zinc-blende GaAs (F-43m), Si on As's site next to a vacancy of As, charge -1, spin 1/2, about C1 symmetry, nucleus: Ga with 4 As at 2.44 to 2.46 Å, 4.12 Å from the atom with the most spin | HSE06 (remark: this charge is never the stable one) | spin-up minus spin-down electron count in the atom's Voronoi cell: 0.027 electrons | local s-channel spin population (PAW-sphere projection): 0.009 electrons | net p-electron spin within the atom's projector augmented-wave sphere: 0.012 electrons | integrated d spin density inside the atomic PAW sphere: 0.003 electrons
Al7BN8 (Cm), Al-site Fe (Fe(Al)), ordered-alloy cell, site 4b, N coordination number 4, mean interatomic distance to these N atoms 1.90 Å | HSE06 (remark: less sure for a partly filled d or f shell; the host's gap may be too narrow; this method missed its lab check) | trap level E_t − E_v (0/2+): 0.53 eV | trap depth E_c − E_t (0/2+): 4.52 eV | trap level E_t − E_v (-/0): 2.92 eV | trap depth E_c − E_t (-/0): 2.13 eV
oxygen interstitial near the heterointerface of an amorphous HfO2 film on amorphous SiO2, amorphous HfO2 side of interface 2, depth 2.1 Å, bound to 1 Hf and 1 Si in the 0 charge state, 2 Hf and 1 Si in the -2 state | HSE06 (remark: one site in one model; the defect moves or rebonds away from this site; its depth differs with its charge; this method missed its lab check) | (0/-2) charge transition level above the VBM of amorphous HfO2: 1.89 eV | (0/-2) charge transition level below the CBM of amorphous HfO2: 3.66 eV | (0/-2) charge transition level above the VBM of amorphous SiO2: 2.36 eV | (0/-2) charge transition level below the CBM of amorphous SiO2: 5.11 eV
α-cristobalite SiO2(101) with 4.9 single silanols per nm², band of the O-H stretch of weakly hydrogen-bonded OH bonded to Si (one mode per cell) at the reacting site before the step O-SiMe3* + SiH2(NEt2)2 → O-SiH2(NEt2)* + SiMe3(NEt2) (earlier: SiMe3(NMe2) binds at O-H and loses NMe2 as HNMe2), 1.6 nm² cell | r2SCAN+rVV10 (remark: such values missed their lab check in r2SCAN+rVV10; rough for a hydrogen-bonded group) | anharmonic vibrational frequency in the Morse approximation: 3497 cm^-1
Al diffusion along the Σ9 (221)[1-10] symmetric tilt grain boundary in fcc Ir | PBEsol (remark: the same calculation in r2SCAN missed its lab check) | diffusion barrier of the Al_IrV_Ir pair along [1-10]: 1.58 eV | diffusion barrier of the Al_IrV_Ir pair along [11-4]: 1.81 eV | Al interstitial/interstitialcy migration energy, [1-10] direction: 1.03 eV | Al interstitial/interstitialcy migration energy, [11-4] direction: 3.49 eV
cubic Y2O3, Y-site Ca adjacent to O-site F (Ca(Y)–F(O)), charge -1, spin 1/2, on the Y site with 6 O at a mean 2.28 Å, about C1 symmetry, nucleus: Y with 5 O at 2.23 to 2.35 Å and 1 F at 2.34 Å, with the most spin | PBEsol on HSE06 geometries (remark: hardly checked against measurements for such a metal; the orbital term is left out, and may be large; the isotropic part lacks core polarization) | ⁸⁹Y Fermi contact coupling a_iso: -36.8 MHz | ⁸⁹Y dipolar hyperfine coupling constant T (A∥ = A_iso + 2T): -3.00 MHz
hydroxylated β-Ga2O3(010) at a terminal OH coverage of 5.8 nm⁻² and a bridging OH coverage of 5.8 nm⁻², Al atom (in C2H6Al; bonded to 2 C, and to 3 O of the surface) of the adsorbed product of the step O-H* + AlMe3 → O-AlMe2* + CH4, θ = 0.73 nm⁻² | HSE06 ΔSCF on r2SCAN+rVV10 geometries (remark: its lab check passed, but had no case like this; its calibration, in a metal, may not carry over; the product may have lower forms) | E_B(Al 2p3/2) (adsorbate-free surface E_vac = 0, calibrated to one experimental line): 77.64 eV
Ge(111) whose top-layer Ge atoms each carry one H, etch step (*Ge)3Ge(NH2) + HF(g) → (*Ge)2GeF(NH2) + *GeH (HF breaking the Ge-Ge back bond), 1.25 nm² surface cell | transition-state theory on r2SCAN+rVV10 (remark: this method missed its lab check on barriers; a higher saddle may lie on the way; a lower path may exist) | log10 of the gas-surface reaction rate per open site in s⁻¹ at 1 Torr and 250 °C, gas phase as the initial state: -12.2 | log10 of the gas-surface reaction rate per open site in s⁻¹ at 1 Torr and 600 °C, gas phase as the initial state: -6.1 | log10 of the surface reaction rate constant in s⁻¹ at 25 °C, from the adsorbed state: -23.9 | log10 of the surface reaction rate constant in s⁻¹ at 250 °C, from the adsorbed state: -8.1 | log10 of the surface reaction rate constant in s⁻¹ at 600 °C, from the adsorbed state: 0.4
BN (F-43m), Co on B's site, charge -1, spin 3/2, about Td symmetry, nucleus: B with 4 N at 1.50 to 1.58 Å, 2.59 Å from the atom with the most spin, mean of 12 alike | HSE06 (remark: in a test radical the isotropic part was over 25% off the all-electron value) | A(¹¹B) principal value (smallest in magnitude): -0.74 MHz | intermediate-magnitude principal value of the ¹¹B hyperfine tensor: -1.06 MHz | largest-magnitude principal value of the ¹¹B hyperfine tensor: 2.79 MHz | core contribution to A_iso(¹¹B): 0.09 MHz
C54 TiSi2 with W substituted on Si sites at the (131) twin boundary, area per solute 0.73 nm², axis convention a < b < c | r2SCAN (remark: not checked against measurements) | solute segregation energy to the energetically preferred site from a substitutional site in bulk TiSi2 (negative if bound): -0.92 eV
amorphous Ga-Zn oxide (Ga:Zn = 1:2), O atom (neighbours Ga at 1.86 Å (which has 4 O), Ga at 1.88 Å (4 O), Zn at 2.02 Å (4 O); 3.78 Å from the defect) at an O vacancy (charge 0; the missing O was bonded to 1 Ga and 2 Zn; nearest metals Zn at 1.4 Å, Ga at 1.5 Å, Zn at 2.2 Å, Ga at 3.2 Å and Ga at 3.5 Å), 1 eV broadening, energy scale calibrated to ZnO's measured peak | LAK with a full core hole on r2SCAN geometries (remark: not checked against measurements; a learned potential made the glass) | peak absorption cross section at the oxygen K edge (1st peak out of 2): 1.20 Mb | O K-edge absorption cross section at the 2nd of 2 peaks: 0.38 Mb
oxygen vacancy (V_O) close to the interface between amorphous La2O3 and amorphous SiO2, 5.9 Å into the amorphous SiO2 from interface 1, total charge 0, reaction: Si-Si + H2 → Si-H + H-Si | HSE06 (remark: one path at one site in one model; not checked against measurements) | initial-state energy relative to the isolated neutral site and gas-phase H2: 0.00 eV | energy at the top of the minimum-energy path relative to the unreacted neutral site and isolated H2: 1.99 eV | ΔE_FS vs. neutral site + H2(g): -0.60 eV
Cu(dmap)2 adsorbed on Al-terminated θ-CuAl2(001) precovered with 10.9 O per nm², 1.83 nm² cell, dmap: 1-dimethylamino-2-propoxide | r2SCAN+rVV10//rev-vdW-DF2 (remark: the same calculation in rev-vdW-DF2 missed its lab check on clean surfaces; the surface itself rearranges; the layer rearranges into a higher form than its reference, and a lower one may exist; an adsorbed state may be short-lived; it may split as it lands; a bond is so stretched that an adsorbate may be little more than its pieces; the layer has a lower arrangement that the search missed; the clean surface was searched harder than the layer; it binds differently on the clean surface) | change in E_ads with respect to the pristine surface (positive = less strongly bound): 1.17 eV
aqueous Si-O scission with HF as the etching species (SiH2(GeH3)-OH cluster for SiGe), microsolvated by 3 extra waters, 1 mol/L etchant, associative route | ωB97M-V/C-PCM//B3LYP-D4 (remark: this method missed its lab check) | G_rel of the reactant complex (RC) at 25 °C, with the infinitely separated reactants set to zero: 24.8 kJ mol⁻¹ | relative Gibbs energy of intermediate 1 (adduct, 25 °C, separated reactants = 0): 67.3 kJ mol⁻¹ | relative Gibbs energy of the adduct INT2 (25 °C, separated reactants as zero): 9.3 kJ mol⁻¹ | ΔG(separated reactants → product complex) at 25 °C: 10.4 kJ mol⁻¹
C (Fd-3m), Ag on a lattice site (Ag(C)), net magnetization 2 μB (q = +1), 3 μB (q = 0) | HSE06 (remark: the spin is unsure; such values missed their lab check) | spectral width of the emission at T = 0 K (e⁻ capture, initial q = +1): 0.17 eV | emission FWHM at 0 K for hole capture in charge state 0: 0.18 eV
rutile SnO2 (P4_2/mnm), O-site S (S(O)), net magnetization 0 μB (q = +2), 1 μB (q = +1), metastable geometry for q = +2 | r2SCAN (remark: one charge is never the lowest (negative U); one vibration describes it poorly; the carrier changes its orbital on the way; from an extrapolated curve; such barriers missed their lab check, and real ones can be far lower) | classical electron capture barrier at charge +2 from the configuration coordinate diagram: 0.20 eV | non-radiative electron-capture barrier by Marcus theory, starting from charge state +2: 0.15 eV | height of the crossing point above the initial-state minimum in the configuration coordinate diagram, hole capture at q = +1: 0.94 eV | Marcus hole-capture barrier, q = +1: 0.76 eV
amorphous ternary oxide containing gallium and zinc in a mole ratio of 2 to 1, Ga atom (with a share of the trapped electrons; neighbours O at 1.89, 1.89 and 1.92 Å; nearest metal Ga at 2.51 Å; 1.46 Å from the defect) at an O vacancy (charge 0; the missing O was bonded to 2 Ga and 1 Zn; nearest metals Ga at 1.5 Å, Ga at 1.6 Å, Zn at 3.3 Å, Ga at 3.3 Å and Ga at 3.5 Å) | HSE06 on r2SCAN geometries (remark: such values missed their lab check; a learned potential made the glass) | ⁷¹Ga NMR quadrupolar coupling parameter C_Q: -20.5 MHz | asymmetry parameter of the nuclear quadrupole interaction: 0.72
wurtzite BeO, O vacancy (V(O)), net magnetization 0 μB (q = +2), 1 μB (q = +1) | HSE06 | mass-weighted atomic displacement between the relaxed +2 and +1 charge states: 1.84 amu^½ Å | maximum atomic displacement between charge states +2 and +1: 0.38 Å
decomposition Ni(CH2CHCH2)2* → Ni(CH2CHCH2)(CH2CHCH)* + H* over Ni-terminated δ-Ni2Si(100), indexed with b < a < c | optB88-vdW//rev-vdW-DF2 (remark: this method puts whole depositions too far uphill) | energy change of the surface reaction, each species adsorbed on its own: 0.36 eV
clean (111) surface of gold, adsorbed product of the step SiH2Cl2 → SiH2Cl* + Cl*, θ = 0.86 nm⁻² | r2SCAN on r2SCAN+rVV10 geometries (remark: the real surface's full reconstruction is left out; the product may have lower forms) | WF after adsorption: 5.39 eV
wurtzite GaN (P6_3mc), Ga-site Be adjacent to N-site F (Be(Ga)–F(N)), charge -1, C1 but nearly Cs symmetry, local vibrational mode: the 2nd highest of 4, in a phonon gap | r2SCAN | proportion of the vibrational mode's kinetic energy localised on the beryllium of the defect: 0.27 | proportion of the vibrational mode's kinetic energy carried by an N neighbour 1.75 Å away from the Be of the defect (greater share of 2 such neighbours): 0.25 | proportion of the vibrational mode's kinetic energy carried by an N neighbour 1.75 Å away from the Be of the defect (lesser share of 2 such neighbours): 0.23 | normalized kinetic energy distribution (KED) weight in the mode for a neighboring N atom 1.83 Å away from the defect's Be: 0.04 | angle between the c axis and the displacement of the defect Be atom: 88 degrees
the reaction Al(N(CH3)2)(Cp)* → Al(N(CH3)2)* + (Cp)* on Al-terminated Ni2Al3(10-11) | r2SCAN+rVV10//rev-vdW-DF2 (remark: this method puts whole depositions too far uphill) | energy change of the surface reaction, each species adsorbed on its own: -0.27 eV
A-La2O3, La-site Al adjacent to the La vacancy (Al(La)–V(La)), charge -3, C1 but nearly Cs symmetry, local vibrational mode: the highest of 4 | RPBE at r2SCAN's lattice (remark: its lab check passed, but had no case like this) | harmonic vibrational frequency: 674 cm^-1
otherwise H-covered Ge(001)-2×1, reaction SiHCl3(g) → SiHCl2* + Cl* (dissociative adsorption; SiHCl2 goes to the Ge atom and Cl to the Ga atom) at the two atoms of one dimer (bare Ge and bare Ga), 2.56 nm² cell | r2SCAN+rVV10 | ΔZPE‡ (transition state minus adsorbed state): -0.03 eV | zero-point energy correction to the transition-state energy relative to the separated reactants: -0.01 eV | zero-point energy correction to the adsorption energy before reaction: 0.01 eV | zero-point vibrational energy (ZPVE) correction to the reaction energy of the product relative to the separated reactants: -0.01 eV
rutile TiO2 (P4_2/mnm), O vacancy adjacent to a H interstitial defect (V(O)–H(i)), charge +1, atom: Ti with 5 O at 1.87 to 1.94 Å and 1 H at 2.11 Å, 2.1 Å from the defect | r2SCAN ΔSCF (remark: such values missed their lab check, which had only other elements; the H fills the vacancy) | Ti 2p core-electron binding energy shift (ΔCEBE) relative to the pristine lattice: -0.21 eV | initial-state contribution to the Ti 2p core-level shift relative to the perfect crystal: -0.20 eV | final-state relaxation contribution to the Ti 2p BE shift from the perfect-lattice value: -0.01 eV
ferroelectric LiTaO3, Li-site Ba (Ba(Li)) | DD-RSH-CAM (remark: this method missed its lab check on levels) | E_ZPL (hole capture, initial charge 0): 5.91 eV | relaxation energy E_rel (hole capture, initial charge 0): 0.81 eV | average phonon energy ⟨ħω⟩ for hole trapping at a defect of charge 0: 89 meV | lower bound on the electron–phonon coupling strength (Huang–Rhys S) for hole capture at defect charge 0: 9.1 | classical barrier for nonradiative hole capture in charge state 0: 8.01 eV | free-to-bound emission peak (radiative hole capture, initial q = 0): 5.10 eV
amorphous ternary oxide containing indium and gallium in a mole ratio of 1 to 2, O atom (bonded to 2 In and 1 Ga; 3.46 Å from the defect) at an O vacancy with one H 2.7 Å away (charge -1; as H on metal; the missing O was bonded to 1 In and 2 Ga; the metals nearest to the vacant site are Ga at 0.8 Å, In at 2.3 Å, Ga at 2.8 Å, Ga at 3.2 Å and Ga at 3.5 Å) | LAK on r2SCAN geometries (remark: such values missed their lab check; a learned potential made the glass; metals trap two of the electrons, and in HSE06 such forms are almost never as stable as charge +1) | ¹⁷O quadrupole coupling constant (C_Q): 3.98 MHz
low-density a-InGaZnO4 (ρ = 5.24 g/cm³), In atom (neighbours O at 2.08, 2.08, 2.17, 2.21, 2.22 and 2.48 Å; nearest metal Ga at 3.02 Å; 3.45 Å from the defect) at an O vacancy holding one H (charge 0; as H on metal; the missing O was bonded to 2 In and 1 Ga; nearest metals Ga at 2.0 Å, In at 2.3 Å, In at 2.9 Å, Ga at 3.0 Å and In at 3.5 Å) | HSE06 on r2SCAN geometries (remark: a learned potential made the glass; it may ionize in a larger cell; this form is never the stable one in HSE06) | l = 0 component of the spin population in the atom's PAW augmentation sphere: 0.007 electrons | α minus β p-electron population in the atom's PAW sphere: 0.002 electrons | on-site d spin population (PAW sphere): 0.000 electrons
hydroxylated (-111) surface of monoclinic ZrO2 with 4.5 bridging OH groups per nm², C atom (in C7H10NZr; bonded to 2 H, N and Zr) of the adsorbed product of the step O-Zr(C5H5)(NMe2)2* → O-Zr(C5H5)(NMeCH2)* + HNMe2 (earlier: ZrCp(NMe2)3 binds at O-H and loses NMe2 as HNMe2), θ = 0.75 nm⁻² | HSE06 ΔSCF on r2SCAN+rVV10 geometries (remark: not checked against measurements; the product may have lower forms) | XPS chemical shift of C 1s relative to carbon bonded to 3 H and N in gaseous cyclopentadienyl tris(dimethylamino)zirconium: -2.75 eV
ordered Hf0.5Zr0.5O2 (Pc), O-site F adjacent to Zr-site Y (F(O)–Y(Zr)), polar orthorhombic phase, Hf and Zr in alternate (001) planes, charge 0, on the O site with 2 Zr at 2.04 to 2.16 Å and 1 Hf at 2.13 Å, atom: Y with 6 O at 2.19 to 2.34 Å and 1 F at 2.20 Å, part of the defect | r2SCAN | ground-state q_Bader(Y): 2.25 e
4H-SiC, Si-site B adjacent to C-site S (B(Si)–S(C)), minimum-energy configuration at every charge state | r2SCAN (remark: not checked against measurements) | lowest eigenvalue of the elastic dipole tensor in charge state +1, with the Fermi level at the VBM (positive for lattice expansion): -0.3 eV | intermediate principal double-force moment of the defect (elastic dipole, positive = expansive), charge +1, Fermi level at the top of the valence band: 3.8 eV | largest principal elastic dipole component, q = +1, Fermi level referenced to and set at the VBM (positive sign for lattice dilation): 7.4 eV
β-Si3N4(0001) with 6.0 NH2 and 6.0 NH per nm², reaction Ga-N-H* + TaCl5 → Ga-N-TaCl4* + HCl (next cycle's ligand exchange; following N-H* + GaMe3 → N-GaMe2* + CH4 and then N-GaMe2* + NH3 → N-GaMe(NH2)* + CH4 and then N-GaMe(NH2)* + NH3 → N-Ga(NH2)2* + CH4; the grafted Ga is bonded to one N and one NH2 of the surface), 1.50 nm² cell | rev-vdW-DF2//r2SCAN+rVV10 (remark: r2SCAN+rVV10 missed its lab check on barriers) | barrier height above an intermediate: 0.71 eV | ΔE‡ relative to separated reactants: -1.40 eV | reverse activation barrier from an intermediate: 0.45 eV | overall E_a (max. rise from any state to a later state, incl. desorption): 1.05 eV